Calculated properties

InSc2N3 [Immm, #71] was studied in r²SCAN, where its longest distance from N to its first shell of neighbours equals 2.336 Å.
wurtzite-derived Mg2PN3 (-1% biaxial strain in the (100) plane) was studied in r²SCAN, where its longest distance from N to its first shell of neighbours equals 1.680 Å and its strain normal to the (100) plane equals 0.705 %.
Within r²SCAN, AlB2N3 [P3m1, #156] (-0.5% uniaxial strain along [11-20]) (remark: doubtful: a label or description may not fit the structure that was computed) is found to have a longest distance from N to its first shell of neighbours of 1.682 Å.
Within r²SCAN, GaAl2N3 [Imm2] is found to have a longest distance from N to its first shell of neighbours of 1.957 Å.